Simulation summary

[SevenNet-l3i5 (machine-learned potential)] InNiPdMg (F-43m): E_f = -0.42 eV atom⁻¹
[SCAN] InZnTi4C2 (P-6m2): E_f = -0.73 eV atom⁻¹
[DFT (PBEsol)] Na2MnSnTe4 (P-4): E_f = -0.36 eV atom⁻¹
[DFT (PBEsol)] CoFeCrSi (F-43m): E_f = -0.34 eV atom⁻¹
[vdW-DF-cx] SnCu2STe2 (Cmc21) (remark: doubtful: it includes the strain energy of another functional's geometry): E_f = -0.15 eV atom⁻¹
[DFT (LDA)] Pb2Zn2Se3Te (Pm): E_f = -0.45 eV atom⁻¹
[DFT (LDA)] TaNb2S6H3 (Cm): E_f = -1.24 eV atom⁻¹
[DFT (PBEsol)] Cu3SrS4 (Cmmm): E_f = -0.55 eV atom⁻¹
[PET-MAD-S 1.6 (machine-learned potential)] zinc fluorotitanate (R-3): E_f = -3.30 eV atom⁻¹
[DFT (LDA)] Na2CaCl4 (Cmmm): E_f = -2.48 eV atom⁻¹
[PET-OMat-S (machine-learned potential)] SnFeMnTa (F-43m): E_f = -0.11 eV atom⁻¹
[DFT (LDA)] ordered In0.5Ga0.5P0.75As0.25 (Cmm2) (remark: doubtful: it includes the strain energy of another functional's geometry): E_f = -0.27 eV atom⁻¹
[N12] HfW4Se10 (P-3m1) (remark: doubtful: it includes the strain energy of another functional's geometry): E_f = -0.46 eV atom⁻¹
[DFT (PBEsol)] Ge3Si (P3m1): E_f = 0.02 eV atom⁻¹
[LAK] TiHfN2O (I4mm) (remark: doubtful: it includes the strain energy of another functional's geometry): E_f = -2.36 eV atom⁻¹
[DFT (r2SCAN)] Pb2AsI (R3m): E_f = -0.43 eV atom⁻¹